Compound	Space group	Case	Theory	Theoretical energy gap [eV]
Zr3In2Si	P4/mmm	on the lattice of Zr3In2Al	HSEsol	0.00
BiMgRb	P4/nmm	(110) in-plane biaxial strain of -2.25%, no out-of-plane cell relaxation	B1WC	1.24
Pd$_{2}$NbTi$_{3}$	P4/mmm	-	HSEsol	0.00
Au$_{2}$Pd$_{3}$Y	Cmmm	-	r2SCAN+SOC	0.00